When CSe (space group No. 62) is calculated with HSE06+BSE, the binding energy of the lowest direct exciton is 2.555 eV and the energy of the lowest bright exciton is 2.126 eV.
We ran HSE06+BSE on ZrNCl (space group No. 129) (same cell size and shape as UNCl) and found that its binding energy of the lowest direct exciton is 0.301 eV, its energy of the lowest bright exciton is 3.046 eV and its refractive index at 589 nm with excitons is 2.741.